DFT results

| crystal | space group | system | theory | remark | result | expt. |
|---|---|---|---|---|---|---|
| PtTiO4 | No. 65 | - | HSE06+D3(BJ) | doubtful | calculated lowest direct band-gap energy E_dir 1.349 eV | - |
| tetragonal CHN | - | at 1 GPa | HSE06+D3 | - | calculated lowest direct band-gap energy E_dir 8.466 eV; reciprocal of the direction-averaged inverse hole effective mass 2.452 m0 | - |
| MgZn5Se6 | P3m1 | - | PBE0@PBE | - | calculated lowest direct band-gap energy E_dir 3.202 eV | - |
| CAsF5N2OSe2 | No. 14 | on the lattice of CAsF5N2OS2 | rVV10 | - | calculated lowest direct band-gap energy E_dir 1.997 eV | - |
| Zn3P2O8 | No. 2 | - | DFT (LDA) | - | calculated lowest direct band-gap energy E_dir 3.468 eV | - |
| C13H6F4O4S | No. 19 | - | DD-RSH-CAM | - | calculated lowest direct band-gap energy E_dir 5.496 eV | - |
| Ga2Ca2O5 | No. 46 | +2.4% uniaxial strain along [010] | AK13 | - | calculated lowest direct band-gap energy E_dir 3.355 eV | - |
| PtCdLa2O6 | No. 148 | +2.4% uniaxial strain along [1-100] | hybrid DFT (HSE06) | - | calculated lowest direct band-gap energy E_dir 3.394 eV; strain-induced change in total energy 3.035 meV per atom; uniaxial stress (tension positive) 3.055 GPa | - |
| ScAgSe2 | P-3m1 | +2.25% biaxial strain in the (10-10) plane, other dimensions held | hybrid DFT (HSE06) | - | calculated lowest direct band-gap energy E_dir 2.418 eV; reciprocal of the direction-averaged inverse hole effective mass 0.317 m0; strain-induced change in total energy 9.217 meV per atom; average in-plane stress (tensile positive) 2.921 GPa | - |
| Cu3VSe4 | P-43m | started as Cmm2 | hybrid DFT (HSE06) | - | calculated lowest direct band-gap energy E_dir 2.064 eV | - |
| ordered Mg0.5Zn0.5S0.25Se0.75 | No. 160 | - | hybrid DFT (HSE06) | - | calculated lowest direct band-gap energy E_dir 2.737 eV | - |
| WInN3 | No. 26 | - | hybrid DFT (HSE06) | - | calculated lowest direct band-gap energy E_dir 1.983 eV; median photon energy of the optical transitions 4.806 eV | - |
| CdCu2GeTe4 | No. 82 | -4.5% biaxial strain in the (001) plane | HSEsol | - | calculated lowest direct band-gap energy E_dir 0.355 eV | - |
| AlGa2As3 | No. 119 | -2.4% biaxial strain in the (001) plane | MS2 | - | calculated lowest direct band-gap energy E_dir 1.495 eV | - |
| Ac2SiI2 | P-3m1 | +1% biaxial strain in the (0001) plane | r2SCANh | - | calculated lowest direct band-gap energy E_dir 1.010 eV | - |
| Ga2Te2S3 | No. 12 | - | optB86b-vdW | - | calculated lowest direct band-gap energy E_dir 0.625 eV | - |
| ordered MgSe0.125Te0.875 | No. 25 | +4.5% uniaxial strain along [010], other dimensions held | DFT (r2SCAN) | - | calculated lowest direct band-gap energy E_dir 2.570 eV | - |
| ZnNa2SiSe4 | No. 82 | at 2 GPa | AM05 | - | calculated lowest direct band-gap energy E_dir 2.338 eV | - |
| HgAg2SiSTe3 | No. 8 | - | revPBE0 | - | calculated lowest direct band-gap energy E_dir 1.771 eV | - |
| CdZrSi2O7 | C2 | -3% uniaxial strain along [100] | evGW@r2SCAN | - | calculated lowest direct band-gap energy E_dir 6.939 eV | - |
| Pb2YSbO6 | Fm-3m | - | DFT (LDA) | - | calculated lowest direct band-gap energy E_dir 2.357 eV | - |
| Cs3H2F | No. 139 | - | hybrid DFT (HSE06) | - | calculated lowest direct band-gap energy E_dir 3.656 eV; median photon energy of the optical transitions 11.37 eV; total-energy difference E − E_Cmcm 2.35 meV per atom | - |
| γ-indium monoselenide | No. 160 | - | HSE06+D3 | - | calculated lowest direct band-gap energy E_dir 1.220 eV | smallest direct gap 1.35 eV (rhombohedral) |
| ordered Cs1.5K0.5AgAs | No. 6 | - | hybrid DFT (HSE06) | - | calculated lowest direct band-gap energy E_dir 1.525 eV; reciprocal of the direction-averaged inverse hole effective mass 1.717 m0; G_VRH 6.61 GPa; isotropic Young's modulus in the Voigt–Reuss–Hill (VRH) scheme 17.54 GPa; νH 0.327; polycrystalline P-wave velocity 2.363 km s⁻¹ | - |